Simulation summary

We ran r²SCAN+rVV10 on the (10-10) 180° domain wall in wurtzite AlN ((10-10) inversion domain boundary, IDB* structure, ε_xx = ε_yy = +5% with z ∥ c) (remark: this method missed its lab check) and found that its excess length normal to the domain wall is 4 pm.
When the gas-phase reaction ZrCp(NMe2)3 + H2O → Zr(NMe2)3(OH) + CpH is calculated with CCSD(T)//PBE0-D3(BJ) (remark: not checked against measurements), the reaction enthalpy change, ΔH_rxn (298 K) is 31.3 kJ/mol.
We ran binary-encounter-Bethe (BEB) theory on Hartree-Fock orbitals with an ωB97M-V threshold on gaseous WCl2Br (name: bromodichlorotungsten) (remark: not checked against measurements; Hartree-Fock's electronic state may differ from DFT's) and found that its total electron impact ionisation cross-section at 70 eV is 14.2 Å², its total electron impact ionisation cross-section at 100 eV is 13.6 Å², its total electron impact ionisation cross-section at 200 eV is 10.6 Å², its total electron impact ionisation cross-section at 500 eV is 6.09 Å² and its total electron impact ionisation cross-section at 1000 eV is 3.67 Å².
We ran DFT-HSE06 on an O atom (bonded to 2 Si at 1.62 Å with an angle of 148°; 5.5 Å into the amorphous SiO2 from the interface) in a stack of SiO2 on Si(001) under 1.5% biaxial tension (remark: one small model of the interface) and found that its ground-state IAO charge of O is -0.92 e.
We ran r²SCAN-D4//ωB97X-D3(BJ) on the gas-phase protolysis Zn(C2H5)2 + HCl → Zn(C2H5)Cl + C2H6 and found that its enthalpy change from reactants to products at 298 K is -173.6 kJ/mol.
We ran PBE0-D3(BJ) on the gas-phase reaction ZnH(NEtMe) → ZnH(NHMe) + C2H4 (remark: not checked against measurements) and found that its ΔH‡ (298 K), one step is 260.8 kJ/mol and its S_TS − S_reactants at 298 K and 1 bar, single step is 0 J/(mol K).
We ran PBEsol ΔSCF on r²SCAN+rVV10 geometries on a surface Al atom (bonded to 6 Ru and 3 Al, and to N, C and Co of the adsorbate; 0.2 Å below the adsorbate-free surface's top heavy atom) beside intact adsorbed Co(CO)3(NO) on bare RuAl(110) (coverage 1.00 per nm²) (remark: its lab check passed, but had no case like this; at best metastable, as a reacted form is lower) and found that its Al 2p3/2 core-level shift with respect to the substrate line is 0.75 eV.
We ran LAK + Boltzmann transport with a constant mean free path on Ni3Sn-type LaAl3 in P63/mmc (r2SCAN structure) (remark: not checked against measurements) and found that its three-axis-averaged transverse orbital Δρ/ρ(0) at Bℓ = 100 T nm (ℓ the mean free path) is 3.4 %, its three-axis-averaged transverse orbital Δρ/ρ(0) at Bℓ = 1000 T nm (ℓ the mean free path) is 72 %, its ordinary (orbital) longitudinal magnetoresistance averaged over three axes at a field–mean-free-path product of 100 T nm is 1.5 % and its ordinary (orbital) longitudinal magnetoresistance averaged over three axes at a field–mean-free-path product of 1000 T nm is 28 %.
When a Ga atom (neighbours O at 1.93, 1.97, 1.98, 2.02 and 2.34 Å; H at 1.62 Å; nearest metal Ga at 2.83 Å; 1.62 Å from the defect) at interstitial H (charge -1; as H on metal; nearest metals Ga at 1.6 Å, Ga at 2.2 Å, Ga at 3.2 Å, Ga at 3.3 Å and In at 3.4 Å) in amorphous mixed oxide of indium, gallium and zinc in the atomic proportions 1:4:1 is calculated with LAK on r²SCAN geometries (remark: such values missed their lab check; a learned potential made the glass; usually not the lowest form at this charge; includes a lasting rearrangement of the glass; the sign means little, as η is near 1), the ⁷¹Ga QCC (C_Q) is 23.8 MHz and the EFG asymmetry parameter η is 0.93.
We ran DFT-HSE06 on an O vacancy holding one H (charge 0; as H on metal; the missing O was bonded to 2 Ga and 2 Zn; nearest metals Ga at 1.7 Å, Zn at 2.5 Å, Ga at 2.9 Å, In at 3.3 Å and Zn at 3.5 Å) in a-InGaZnO4 at a low density of 5.24 g/cm³ (remark: not checked against measurements; a learned potential made the glass) and found that its energy relative to the average of the two neighboring charge states (positive if this form is never stable) is 0.45 eV.
When the band of the bend of H bonded to two Si (mixed with the bend of SiH bonded to two Si; the higher in wavenumber of 2 such; one mode per cell) at the reacting site after the step H* + H* → H2(g) (with both atoms from the first of two neighbouring top atoms that aren't dimerised (SiH-H and SiH-H); each site atom also has an outer H) on H-covered Si(001)-2×1 (2.4 nm² cell) is calculated with DFT-PBEsol (remark: not checked against measurements; the product may have lower forms; rough, from few k-points), the I_IR per cell (in-plane, x + y) is 12 km/mol.
We ran DFT-r2SCAN on a free-standing 1.9 nm thick (100) film of RuSi in Pm-3m (13 atomic layers, both faces Si-terminated, 300 K, current along [010], by projection on atomic spheres) and found that its G_layer/G_total (ballistic, layer 1 from the top, Si) is 11.3 %, its G_layer/G_total (ballistic, layer 2 from the top, Ru) is 17.5 %, its G_layer/G_total (ballistic, layer 3 from the top, Si) is 2.7 %, its G_layer/G_total (ballistic, layer 4 from the top, Ru) is 8.6 %, its G_layer/G_total (ballistic, layer 5 from the top, Si) is 3.1 % and its G_layer/G_total (ballistic, layer 6 from the top, Ru) is 5.7 %.
When the N_i defect in rhombohedral YOF is calculated with DFT-r2SCAN, the Bader charge of the N atom in charge state +3 is 0.39 e, the Bader charge of the N atom in charge state +2 is 0.08 e, the Bader charge of the N atom in charge state +1 is -0.27 e and the Bader charge of the N atom in charge state -1 is -1.12 e.
We ran ωB97X-D3(BJ) on gaseous InF3(NHMe2)⁻ (doublet, anion of: (dimethylamine)trifluoroindium) and found that its Hirshfeld partial charge on indium is 0.33 e, its Hirshfeld charge q(F) per atom is -0.45 e, its Hirshfeld charge on the dimethylamine ligand is 0.03 e, its In Hirshfeld spin population is 0.74, its Hirshfeld spin population on each F atom is 0.09 and its Hirshfeld spin population on the dimethylamine ligand is 0.01.
When BH2Cl(ads) → BHCl(ads) + H(ads) on the Mo(321) surface is calculated with rev-vdW-DF2 (remark: this method missed its lab check; further bonds break past the saddle), the activation energy from the adsorbed reactant is 0.24 eV and the energy of the activated complex relative to the reactant in the gas phase is -2.43 eV.
When the reaction O-Sn(NMe2)3* + H → O-Sn(NMe2)2* + HNMe2 (ligand's removal by a hydrogen atom; following O-H* + Sn(NMe2)4 → O-Sn(NMe2)3* + HNMe2; the grafted Sn is bonded to one O of the surface) on OH-terminated α-cristobalite SiO2(101), 4.9 single SiOH/nm² (1.63 nm² supercell) is calculated with r²SCAN+rVV10, the Bader charge of the reacting Sn atom at the transition state is 2.15 e, the Bader charge of the reacting N atom at the transition state is -1.12 e and the Bader charge of the reacting H atom at the transition state is -0.08 e.
We ran HSE06 on r²SCAN geometries on interstitial H (charge 0; as H on metal; nearest metals Zn at 1.8 Å, Zn at 2.0 Å, In at 2.2 Å, Zn at 3.1 Å and Zn at 3.1 Å) in amorphous ternary oxide containing indium and zinc in a mole ratio of 1 to 2 (remark: not checked against measurements; a learned potential made the glass; the structure isn't a minimum in HSE06; this form is never the stable one in HSE06) and found that its rms EPR linewidth ΔB_rms (whole pattern, In, Ga and H hyperfine structure) is 29.0 mT, its standard deviation of the full EPR spectrum due to In, Ga and H hyperfine splittings excluding the largest-contributing nucleus is 14.6 mT and its spin-density participation ratio normalised to a cell of about 160 atoms is 0.042.
When F trapped at a vacancy of Al in TiAl in P4/mmm (F next to 4 Ti, including the vacancy's formation, F taken from F2 gas, removed Al referred to the pure element) is calculated with r²SCAN+rVV10 on rescaled r²SCAN geometries (remark: not checked against measurements; run without spin, though r2SCAN would give the crystal moments), the solution energy without ZPE correction is -1.05 eV and the E_sol incl. r2SCAN ZPE is -1.03 eV.
When the electron-induced heterolytic cleavage SbOBr2 → SbBr2⁺ + O⁻ in the gas phase is calculated with r²SCAN-D4//ωB97X-D3(BJ) (remark: not checked against measurements), the 0 K thermochemical threshold energy is 9.72 eV.
When wurtzite GaN with Sr on 12.5% of the cation sites and Hf on 12.5% of the cation sites (stress-free, one quasi-random Ga36Sr6Hf6N48 cell, single domain) is calculated with DFT-r2SCAN (remark: not checked against measurements), the piezoelectric modulus e33 is 0.87 C/m², the piezoelectric modulus e31 is -0.39 C/m², the piezoelectric modulus e15 is -0.27 C/m² and the e31,eff of a substrate-clamped thin film is -0.74 C/m².
When an O atom (bonded to 1 In, 1 Ga and 1 Zn; to 1 In and 2 Zn without the defect; 2.78 Å from the defect) at an O vacancy holding one H (charge +1; as H on metal; the missing O was bonded to 1 In, 2 Ga and 1 Zn; nearest metals Ga at 1.8 Å, Zn at 1.9 Å, In at 2.6 Å, Ga at 2.9 Å and Ga at 3.3 Å) in amorphous mixed oxide of indium, gallium and zinc in the atomic proportions 1:3:6 is calculated with LAK on r²SCAN geometries (remark: such values missed their lab check; a learned potential made the glass; includes a lasting rearrangement of the glass), the C_Q(¹⁷O) is 5.09 MHz.
We ran r²SCAN-D4//ωB97X-D3(BJ) on gaseous InMeI2 (name: diiodo(methyl)indium) (remark: not checked against measurements; probably a little low, as the bonds to iodine come out too short) and found that its EA_v is 0.44 eV and its anion VDE is 2.54 eV.
When hydrogen interstitial in a-In2O3 (180-atom supercell, sample 7) is calculated with DD-PBE0 + transition-state theory with r²SCAN prefactors (remark: a learned potential made the glass; the activation energy is too high, to judge by measurements), the activation energy for defect diffusion (charge +1, 100–400 °C) is 1.24 eV and the log D_0 (base 10, D_0 in cm²/s) from the Arrhenius relation D = D_0 exp(-E_a/kT), q = +1, 100 to 400 °C is -1.5.
We ran r²SCAN ΔSCF on HSE06 geometries on a Ga atom (bonded to 6 O at 1.82 to 2.18 Å; 2.2 Å into the β-Ga2O3 from the interface) in a stack of β-phase Ga2O3(010) with an amorphous SiO2 overlayer (remark: atoms' shifts narrowly missed their lab check; one small model of the interface) and found that its Ga 2p binding energy shift with respect to the average peak position within the β-Ga2O3 is 0.08 eV.